| Compound | Symmetry | System | Theory | Result |
|---|---|---|---|---|
| ordered CrSe0.5Te0.5 | No. 38 | -2.25% biaxial strain in the (100) plane, other dimensions held | PBEsol | avg. NN distance r_NN 2.589 angstrom; shortest Cr–neighbor distance in the first coordination shell 2.544 angstrom; longest Cr–X distance (X = first-shell neighbor) 2.740 angstrom |
| PbO | - | sheet | PBEsol | theoretical minimum direct energy gap 2.866 eV |
| WMoS2Se2 | No. 8 | +1.2% uniaxial strain along [001] | PBE+D3(BJ) | atomic volume 19 Å^3/atom |
| KYIn2Sb2 | No. 25 | at 3 GPa | LDA | density of states N(E) averaged over approximately E_F ± 0.2 eV 0.303 states/eV per atom |
| NaAlSSe | No. 160 | - | r2SCAN | atomic volume 25 Å^3/atom |
| HfPtSe4 | C2/m | - | rev-vdW-DF2 | E_f -0.8 eV atom⁻¹ |
| Ge2ZrTiO6 | I4mm | - | MACE-MPA-0 (machine-learned potential) | softest optical mode frequency at q = 0 (negative if unstable) -161.3 cm^-1 |
| PtO2 (platinum dioxide) | - | two-dimensional crystal | r2SCAN | average two-dimensional elastic modulus E_2D 141.7 N/m |